DFT results

formula	space group	case	theory	result
BiCuIrO5	P-1	-	r²SCAN+U	convex hull distance ΔE_hull 20 meV/atom; D_calc 9.46 g/cm³; ΔH_f (incl. SOC) -0.992 eV/atom
Al1 As2 Nb5	No. 140	-	r²SCAN	bulk modulus 186 GPa
orthorhombic La₂CoO₄	-	-	HSE	calculated minimum direct band gap 3.31 eV
BaCaMgAs2	Cmc21	-	r²SCAN+rVV10	C44 25.0 GPa; C55 33.4 GPa; C66 43.4 GPa
Ga1 Pt5 Sn1	No. 123	-	r²SCAN	width of the hyperbolic region 0.00 eV; average interband ε₂ between 800 and 2500 nm 39
In4 Pd1 Rh2	No. 139	-	r²SCAN	CIE L* 72; CIE 1976 a* coordinate -1; b* coordinate in CIELAB colour space 1; CIELAB chroma C* 1
painite (CaAl₉ZrO₁₅(BO₃))	-	-	r²SCAN	non-SOC r2SCAN band gap 5.46 eV
CuSbSe	Pnma	121Sb Mössbauer spectrum	r²SCAN	Sb Mössbauer isomer shift with respect to InSb -1.91 mm/s; quadrupole coupling eQV_zz at the Sb site 9.39 mm/s; zz component of the Sb electric-field-gradient tensor in its principal axis system 21.4 ×10²¹ V/m²; EFG asymmetry parameter η at the Sb site 1
Mn3Pd3Au2	Pmmm	-	r²SCAN	occupation n_3d per Mn atom 5.4; barycentre of the filled part of the Mn 3d band referenced to the Fermi energy -3.77 eV; occupation n_4d per Pd atom 9.4; barycentre of the filled part of the Pd 4d band referenced to the Fermi energy -3.20 eV; occupation n_5d per Au atom 9.7; barycentre of the filled part of the Au 5d band referenced to the Fermi energy -5.32 eV
CaMn2Si2	I4/mmm	-	r²SCAN	volume 17.6 Å³ per atom
Al1 F6 Rb1 V1	No. 74	-	r²SCAN+U	convex hull distance ΔE_hull 0.0 meV/atom; D_calc 3.58 g/cm³
In4 Ni1 Yb1	No. 63	-	r²SCAN	occupation n_5d per Yb atom 1.9; barycentre of the filled part of the Yb 5d band referenced to the Fermi energy -3.19 eV; occupation n_4f per Yb atom 13.8; barycentre of the filled part of the Yb 4f band referenced to the Fermi energy -0.36 eV; occupation n_3d per Ni atom 8.9; barycentre of the filled part of the Ni 3d band referenced to the Fermi energy -1.80 eV